Ca4GeTe2S3 (space group #5) (-2.4% uniaxial deformation along [100]) was studied in HSE06, where its average volume per atom equals 26.4 Å3/atom.